Calculated properties

Sb-Te glass (43 at.% Te, balance Sb) was studied in r2SCAN with HSE06's shift (remark: a learned potential made the glass), where its index of refraction at 1550 nm equals 5.646.
Se-Sb-Ge-Si glass (22 at.% Sb, 12 at.% Ge and 7 at.% Si, balance Se) was studied in r2SCAN with HSE06's shift (remark: a learned potential made the glass), where its index of refraction at 1550 nm equals 2.887.
Se-S-Si glass (42 at.% S and 12 at.% Si, balance Se) was studied in r2SCAN with HSE06's shift (remark: a learned potential made the glass), where its index of refraction at 1550 nm equals 2.192.
Within r2SCAN with HSE06's shift, amorphous Si37Ge29Te34 (remark: a learned potential made the glass) is found to have an index of refraction at 1550 nm of 4.175.